Computed values

When AgTcCl₅ (P1̄, #2) is calculated with r²SCAN+rVV10, the hole mass 2° off [11̄1̄] is 1.4 m_0, the hole mass 21° off [11̄1] is 4.2 m_0 and the hole mass 26° off [110] is 26 m_0. We ran r²SCAN+rVV10 on Sr₄N₂IBr (R3̄m, #166) and found that its valence-band hole effective mass within the ab plane is 8.9 m_0. We ran r²SCAN on Na2AmO2(BO3) (Cmcm) and found that its effective hole mass parallel to b is 2.4 m_0 and its m_h* along a is 9.1 m_0. We ran r²SCAN+U+rVV10 on Li₂Mn₃I₈ (R3̄m, #166) and found that its valence-band hole effective mass within the ab plane is 1.3 m_0. We ran r²SCAN+rVV10 on RbHIBr (Pm) and found that its hole mass 3° off [101] is 0.53 m_0, its effective hole mass parallel to b is 1.1 m_0 and its hole mass 7° off [101̄] is 11 m_0. We ran r²SCAN+rVV10 on Tl2CdNpS4 (P2/m) and found that its hole effective mass m_h* at 7° from the (001) normal is 0.50 m_0, its effective hole mass parallel to b is 1.1 m_0 and its hole effective mass at 7° from the a axis is 1.3 m_0. When CsAu(NH₃) (C2/c, #15) is calculated with r²SCAN, the effective hole mass parallel to b is 0.38 m_0, the m_h* along a is 0.56 m_0 and the out-of-plane hole effective mass (⊥ ab) is 47 m_0. When C22H26CdCl2N6O12 (P-1) is calculated with r²SCAN+rVV10, the hole mass 19° off [11̄0] is 8.9 m_0 and the hole mass 19° off [110] is 21 m_0. We ran r²SCAN on La₂LuRhO₆ (P2₁/c, #14) and found that its hole effective mass m_h* at 2° from the (001) normal is 2.5 m_0, its effective hole mass parallel to b is 2.9 m_0 and its hole effective mass at 2° from the a axis is 3.7 m_0. We ran r²SCAN+rVV10 on NH₄ZnBr₃ (P1, #1) and found that its hole effective mass at 21° from the a axis is 2.0 m_0 and its hole mass 15° off [11̄0] is 10 m_0. When BaLaCuSe3 (Pnma) is calculated with r²SCAN+rVV10, the c-axis hole effective mass is 0.69 m_0, the m_h* along a is 1.5 m_0 and the effective hole mass parallel to b is 1.7 m_0. We ran r²SCAN+rVV10 on C₁₆H₁₆CdO₁₀S (C2, #5) and found that its effective hole mass parallel to b is 4.0 m_0. When gamma0-lithium zinc silicate is calculated with r²SCAN, the out-of-plane hole effective mass (⊥ ab) is 4.1 m_0, the m_h* along a is 5.6 m_0 and the effective hole mass parallel to b is 8.4 m_0. When Fe₄GeO₈ (C2/m, #12) is calculated with r²SCAN+U, the hole effective mass m_h* at 8° from the (001) normal is 3.6 m_0, the effective hole mass parallel to b is 4.5 m_0 and the hole effective mass at 8° from the a axis is 29 m_0. We ran r²SCAN+rVV10 on C₁₅H₁₇O₄P (P2₁, #4) and found that its m_h* along a is 1.0 m_0 and its effective hole mass parallel to b is 4.1 m_0. When RbEuP4O12 (P21/c) is calculated with r²SCAN, the hole effective mass at 3° from the a axis is 25 m_0 and the effective hole mass parallel to b is 34 m_0.